Computed values

Cl adatom on clean Ru(0001), at an adsorbate coverage of 0.99 per square nanometre | RPBE | shortest adsorbate–surface Cl–Ru distance: 2.51 angstrom